DFT results

RPBE ΔSCF on r2SCAN+rVV10 geometries predicts that a Ga atom (in Cl2Ga; bonded to 2 Cl, and to 2 Ir of the surface) of reacted GaCl3 (split into Cl2Ga (on Ir) and Cl (on Ir)) on bare Ir(111) (coverage 0.98 per nm²) (remark: its lab check passed, but had no case like this; its calibration, in a metal, may not carry over; other products may be lower) has a Ga 2p3/2 core-electron binding energy (CEBE) from EF on a scale anchored to one measured line of 1116.48 eV.
binary-encounter-Bethe (BEB) theory on Hartree-Fock orbitals with an ωB97M-V threshold predicts that gaseous MoCp2(OMe) (name: bis(cyclopentadienyl)(methoxo)molybdenum) (remark: not checked against measurements; Hartree-Fock's electronic state may differ from DFT's) has a peak value of the total electron ionisation cross-section Q_ion of 31.2 Å² and an E(σ_max) for electron-impact ionization of 75 eV.
HSE06 (partly with r2SCAN force constants) + T-matrix and Boltzmann transport gives interstitial P in 4H-SiC in P63mc (4H polytype, charge +1, no free-carrier scattering, 1e20 defects/cm³) (remark: the same calculation in r2SCAN missed its lab check on dopants that give free carriers; the defect's scattering is probably a little low; from a small supercell, whose images affect the defect strongly) an average rate of phonon scattering by defects at 2 THz from bond-stiffness changes alone of 0.95 ns⁻¹, an average rate of phonon scattering by defects at 3 THz from bond-stiffness changes alone of 6.3 ns⁻¹, an average rate of phonon scattering by defects at 4 THz from bond-stiffness changes alone of 29 ns⁻¹, an average rate of phonon scattering by defects at 6 THz from bond-stiffness changes alone of 190 ns⁻¹, an average rate of phonon scattering by defects at 8 THz from bond-stiffness changes alone of 180 ns⁻¹ and an average rate of phonon scattering by defects at 12 THz from bond-stiffness changes alone of 150 ns⁻¹.
DD-r2SCAN gives an oxygen–aluminum divacancy (Vac_O–Vac_Al) in theta-aluminum oxide in C2/m, no. 12 (lowest formation energy configuration for each q) (remark: not checked against measurements) a relaxation volume for q = +1, EF at the VBM of -0.9 Å3 and a ΔV_rel (q = +1, EF = EC) of 6.3 Å3.
ωB97M-V//ωB97X-D3(BJ) predicts that the gas-phase dissociative ionization e⁻ + TaMeCl2 → TaMeCl + Cl⁺ + 2 e⁻ (remark: not checked against measurements; a ground state's spin is unsure) has a thermodynamic threshold (T = 0 K) of 18.14 eV.
HSE06 on r2SCAN geometries predicts that an In atom (neighbours O at 2.07, 2.14, 2.20, 2.24, 2.40 and 2.51 Å; H at 2.13 Å; nearest metal In at 3.21 Å; 2.13 Å from the defect) at interstitial H (charge 0; as H on metal; nearest metals Zn at 1.7 Å, In at 2.1 Å, In at 2.7 Å, In at 3.1 Å and Ga at 3.3 Å) in amorphous InGaZnO4 (remark: a learned potential made the glass; the structure isn't a minimum in HSE06; this form is never the stable one in HSE06) has a s-orbital spin population in the atom's PAW sphere of -0.007 electrons, an α minus β p-electron population in the atom's PAW sphere of 0.004 electrons and a d component of the site-projected spin magnetisation (PAW sphere) of 0.011 electrons.
r2SCAN on HSE06 geometries predicts that the vacancy-O pair (Vac_N–O_N) in aluminum nitride (charge +1, spin 1/2, about Cs symmetry, nucleus: N with 4 Al at 1.88 to 1.89 Å, 4.75 Å from the atom with the most spin, mean of 2 alike) has a quadrupolar coupling constant CQ for nitrogen-14 of 0.21 MHz and an atomic spin population (Voronoi partitioning) of 0.034 electrons.
r2SCAN+rVV10 gives cerium-doped Pca2_1 HfO2 (12.5% of cation sites) with the dopants filling neighbouring cation planes perpendicular to the polar c axis successively (no applied stress or strain, modeled with a Hf28Ce4O64 cell) a density of 10.008 g/cm^3 and an effective IR-active phonon frequency of 292 cm^-1.
HSE06-D3(BJ)//r2SCAN+rVV10 predicts that the etch step (*Ge)2(*GeH)GeF + HF(g) + NH3(g) → (*Ge)(*GeH)GeF2 + *GeH + NH3(g) (HF breaking the Ge-Ge back bond, with NH3 as the proton's relay) on hydrogen-passivated Ge(100)-2×1 surface with one hydrogen atom on each dimer atom (lateral cell size: 1.28 nm²) (remark: r2SCAN+rVV10 missed its lab check on barriers; a higher saddle may lie on the way; the saddle covers only a later part of the step) has a forward barrier from the adsorbed state of 1.65 eV and a transition state energy ETS referenced to the free reactants of 0.52 eV.
r2SCAN+rVV10 predicts that the reaction O-H* + Hf(NMe2)4 → O-Hf(NMe2)3* + HNMe2 (Hf(NMe2)4 = tetrakis(dimethylamido)hafnium) at a full inhibitor layer of butanoic acid (bound by nPrCOOH + OH* → C4H7O2* + H2O; 3.4 per nm²), less one molecule per cell, on amorphous SiO2 with 4.1 OH per nm² (1.45 nm² cell) (remark: not checked against measurements; from a constrained structure, not a true saddle; one patch of a glass that a learned potential made; the slab has a lower form; the true top may be higher) has a ΔETS (vs. separated reactants) of -0.84 eV and an activation energy Ea referenced to the adsorbed state of 0.19 eV.
LAK on r2SCAN geometries predicts that an O atom (bonded to 3 In and 1 Ga at 2.11 to 2.26 Å) in a-In–Ga–Zn–O with cation ratio In:Ga:Zn = 3:1:2 (no defects, quench #2) (remark: such values missed their lab check; a learned potential made the glass; the sign means little, as η is near 1) has a ¹⁷O NMR quadrupolar coupling parameter C_Q of -2.27 MHz.
optB88-vdW//r2SCAN+rVV10 predicts that 1,3-dimethylimidazol-2-ylidene adsorbed on clean W(110) (1.13 nm² periodic slab model) (remark: not checked against measurements) has a molecular E_ads, negative for exothermic adsorption of -3.43 eV.
r2SCAN ΔSCF gives an O atom (neighbours Ga at 1.86 Å (which has 4 O), In at 2.06 Å (6 O), In at 2.17 Å (6 O); 3.73 Å from the defect) at an O vacancy holding one H (charge -1; as H on metal; the missing O was bonded to 3 In and 1 Ga; nearest metals In at 1.6 Å, In at 1.7 Å, In at 2.5 Å, In at 3.3 Å and In at 3.4 Å) in amorphous In-Ga-Zn oxide (In:Ga:Zn = 4:1:1) (remark: not checked against measurements; a learned potential made the glass; it may ionize in a larger cell; metals trap two of the electrons, and in HSE06 such forms are almost never as stable as charge +1; without the cell's charged background, about 0.2 eV higher per unit of positive charge) an O 1s binding energy relative to the average for oxygen in the defect-free film of -0.40 eV.
HSE06 (relaxed in HSE06) gives O interstitial in amorphous In-Ga-Zn-O (In:Ga:Zn = 1:2:1) (at a site where it rests at charge 0 as a peroxide ion, with O bonded to Ga at 1.91 Å, Zn at 1.94 Å, and O bonded to Ga at 1.87 Å) (remark: a learned potential made the glass; not checked against measurements, and a related check on crystals missed; one site in one model) an effective U parameter (correlation energy) of -0.31 eV.
r2SCAN+rVV10//rev-vdW-DF2 predicts that acetylacetonate release Zn(C2H5)(acac)* → Zn(C2H5)* + acac* on nickel (111) (acac: acetylacetonate) (remark: this method puts whole depositions too far uphill) has a ΔrE for separately adsorbed species of -0.14 eV.
B2GP-PLYP-D3(BJ)//ωB97X-D3(BJ) gives gaseous MnO2Cl (name: chlorodioxomanganese) (remark: not checked against measurements; the double hybrid and the other functionals disagree; a ground state's spin is unsure; spin-contaminated) a first vertical ionization energy of 12.61 eV, an adiabatic ionisation energy of 12.33 eV and an electron affinity E(optimized neutral) − E(optimized anion) of 1.99 eV.
LAK with a full core hole on r2SCAN geometries gives an O atom (neighbours Ga at 1.88 Å (which has 4 O), Zn at 2.04 Å (3 O), In at 2.12 Å (5 O), Zn at 2.15 Å (5 O); 2.56 Å from the defect) at an O vacancy (charge 0; the missing O was bonded to 2 In and 2 Zn; nearest metals In at 1.8 Å, Zn at 2.0 Å, Zn at 2.1 Å, In at 2.4 Å and Zn at 3.2 Å) in a-In–Ga–Zn–O with cation ratio In:Ga:Zn = 3:1:1 (remark: such values missed their lab check; a learned potential made the glass) a chemical shift of the O K absorption edge onset vs. the same atom with the defect absent of -0.81 eV and an O K-edge absorption centroid shift relative to the same atom without the defect of -0.18 eV.
RPBE//rev-vdW-DF2 predicts that SiCl adsorbed on Ru(0001) (periodic surface cell of 1.02 square nanometres) has a Ē_f per adsorbate (θ = 1.0 nm⁻², zero of energy: SiH4(g), HCl(g), H2(g)) of -2.10 eV, a Ē_f per adsorbate (θ = 3.9 nm⁻², zero of energy: SiH4(g), HCl(g), H2(g)) of -2.10 eV, a Ē_f per adsorbate (θ = 5.9 nm⁻², zero of energy: SiH4(g), HCl(g), H2(g)) of -2.05 eV, a Ē_f per adsorbate (θ = 7.9 nm⁻², zero of energy: SiH4(g), HCl(g), H2(g)) of -1.96 eV, a Ē_f per adsorbate (θ = 8.8 nm⁻², zero of energy: SiH4(g), HCl(g), H2(g)) of -1.79 eV and a Ē_f per adsorbate (θ = 9.8 nm⁻², zero of energy: SiH4(g), HCl(g), H2(g)) of -1.62 eV.
scalar-relativistic ωB97M-V predicts that an isolated pair of neutral Al and Br atoms (lowest electronic state found, relative to the separate atoms) (remark: not checked against measurements) has a potential energy of interaction with the atoms 0.5 Å apart of 939.7 eV, a potential energy of interaction with the atoms 0.6 Å apart of 542.1 eV, a potential energy of interaction with the atoms 0.7 Å apart of 315.4 eV, a potential energy of interaction with the atoms 0.8 Å apart of 193.4 eV, a potential energy of interaction with the atoms 0.9 Å apart of 125.1 eV and a potential energy of interaction with the atoms 1 Å apart of 83.94 eV.
transition-state theory on r2SCAN+rVV10 predicts that the reaction H* + H* → H2(g) (recombinative desorption) at the two atoms of one dimer (Si-H and Si-H) on H-covered Si0.5Ge0.5(001)-2×1 (2.46 nm² simulation cell) (remark: this method missed its lab check on barriers; one random arrangement of the alloy) has a log k (base 10, s⁻¹), 400 °C of -6.0, a log k (base 10, s⁻¹), 600 °C of -1.5, a log k (base 10, s⁻¹), 800 °C of 1.3 and a log k (base 10, s⁻¹), 1000 °C of 3.2.
r2SCAN predicts that the Zn-B pair (Zn_Ga–B_Ga) in gallium nitride (charge -1, C1 symmetry, local vibrational mode: the 7th highest of 8, in a phonon gap) has a proportion of the vibrational mode's kinetic energy localised on the boron of the defect of 0.23, a normalized kinetic energy distribution (KED) weight in the mode for a neighboring N atom 1.70 Å away from the defect's B of 0.18, a normalized kinetic energy distribution (KED) weight in the mode for a neighboring N atom 1.68 Å away from the defect's B of 0.14, a normalized kinetic energy distribution (KED) weight in the mode for a neighboring N atom 1.67 Å away from the defect's B of 0.13, a normalized kinetic energy distribution (KED) weight in the mode for a neighboring N atom 1.60 Å away from the defect's B of 0.11 and an angle of the mode eigenvector to the crystallographic c axis at the defect's boron atom of 22 °.
PBEsol + non-self-consistent spin-orbit coupling on rescaled r2SCAN geometries gives a free-standing 1.32 nm diameter [110] nanowire of silver in Fm-3m, no. 225 (23 atoms per period) a g(EF), electronic density of states per atom at the Fermi level of 0.275 states/(eV atom).
r2SCAN+rVV10 gives the reaction Si-O + NH3 → Si-NH2 + H-O of one molecule with one Si-O bond in Si32C16O48H32 supercell representing OSG (SiCOH) with one CH2 bridge per three oxygen bridges (for one 1.62 Å Si–O bond chosen for its low-energy transition state, attacked Si coordinated by 4 O, leaving O by 2 Si, Si–O–Si angle 162°) (remark: not checked against measurements; the glass is a bond-switching model) an energy of the unreacted molecule adjacent to the bond vs. the isolated molecule and guest-free glass of -0.32 eV.
r2SCAN+rVV10 predicts that the reaction Si-C + HF → Si-F + H-C of one molecule with one Si-C bond in amorphous SiC:H dielectric whose H atomic fraction is 42% (represented by Si40C44H60) (at one 1.91 Å bond picked for a low product, with the attacked Si bonded to 1 H and 3 C, and the leaving C to 1 H and 3 Si at angles of 101°, 103° and 131° to the bond) (remark: the glass is a bond-switching model) has a ZPE correction to the energy of the reactant complex (relative to the isolated molecule and pristine glass) of 0.06 eV, a zero-point correction to ETS, with the free gas and the empty glass as reference of -0.07 eV and a zero-point energy correction to the reaction energy (relative to the free gas and the empty glass) of 0.13 eV.
LC-ωPBE-D3(BJ)/SMD//B3LYP-D4 predicts that the aqueous cleavage of the Si-N bond of Si(NH2)3-N(CH3)SiH3 (a cluster model of SiCN) by HF (3 further explicit waters, etchant at 1 mol/L, associative path) (remark: this method missed its lab check) has a reactant-complex free energy at 25 °C, referenced to the free reactants of -9.7 kJ mol⁻¹, a Gibbs free energy of the first transition state (Si-F bond formation) relative to the separated reactants at 25 °C of 12.8 kJ mol⁻¹, a G_rel of the 1st intermediate (adduct, T = 25 °C, referenced to separated reactants) of -37.9 kJ mol⁻¹, a Gibbs free energy of the second intermediate (adduct) relative to the separated reactants at 25 °C of 1.0 kJ mol⁻¹, a Gibbs energy ΔG of transition state 3 (hydrogen transfer step) with respect to infinitely separated reactants at 25 °C of 3.7 kJ mol⁻¹ and a relative free energy ΔG of the adduct INT3 at 25 °C with the separated reactants as reference of -12.2 kJ mol⁻¹.
optB88-vdW//rev-vdW-DF2 gives CH3CH* → CH3* + CH* on Co/Si-terminated CoSi(100) (remark: the same calculation in rev-vdW-DF2 missed its lab check) an activation energy (Ea) relative to the adsorbed reactant state of 1.15 eV.
PBEsol + Boltzmann transport gives MgNiGe in Pnma (remark: the same calculation in r2SCAN missed its lab check) a phonon-limited electrical resistivity along a at 673 K of 69.5 uOhm cm, a ρb(673 K), phonon-limited of 29.6 uOhm cm, an electrical resistivity due to phonon scattering at 673 K, current along c of 39.2 uOhm cm and a direction-averaged phonon-limited resistivity at 673 K of 40.7 uOhm cm.
PBE0-D3(BJ)/SMD//B3LYP-D4 gives the aqueous reaction H3PO4 + GeH2(SiH3)2 → P(O)(OH)2(OGeH2SiH3) + SiH4 (undissociated molecules at 1 mol/L in pure water, no explicit solvent) (remark: checked against only a few measurements) a G(products) − G(reactants) at 25 °C of -0.7 kJ mol⁻¹.
rev-vdW-DF2 gives CCHCHCHCCH2CH2CHO adsorbed on Rh(111) (remark: some starts fell apart, so it may be short-lived) a shortest C–Rh bond length between adsorbate and surface of 1.97 angstrom, a shortest O–Rh bond length between adsorbate and surface of 2.17 angstrom, a max. C-C bond length (adsorbate) of 1.53 angstrom and a d(C–O) in the adsorbate of 1.39 angstrom.
HSE06 + Boltzmann transport with a constant relaxation time gives CsCl-type HfOs (r²SCAN geometry) (remark: the same calculation in r2SCAN missed its lab check on Hall coefficients for a constant mean free path) a 295 K ordinary Hall coeff. (low field, − for electrons, + for holes) of 9.88 ×10⁻¹⁰ m³/C.
ωB97M-V//ωB97X-D3(BJ) predicts that the gas-phase protolysis TiF4 + HCl → TiClF3 + HF has a κ_Eck at 100 °C for the highest-lying TS of 1.2, a κ_Eck at 200 °C for the highest-lying TS of 1.1, a κ_Eck at 300 °C for the highest-lying TS of 1.1 and a κ_Eck at 400 °C for the highest-lying TS of 1.1.
r2SCAN predicts that an O atom (bonded to 2 In and 2 Zn; 3.66 Å from the defect) at interstitial H (charge +1; as a hydroxyl; nearest metals In at 2.5 Å, Zn at 2.5 Å, In at 2.7 Å, In at 2.7 Å and Zn at 2.7 Å) in a-In–Ga–Zn–O with cation ratio In:Ga:Zn = 1:1:2 (remark: not checked against measurements; a learned potential made the glass; without the cell's charged background, about 0.2 eV higher per unit of positive charge; with the core hole its sign may differ) has an O 1s XPS binding energy shift (initial-state approximation) referenced to the mean of all O sites in the defect-free film of -0.54 eV and an O 1s binding energy shift in the initial-state approximation, relative to the same atom without the defect of 0.13 eV.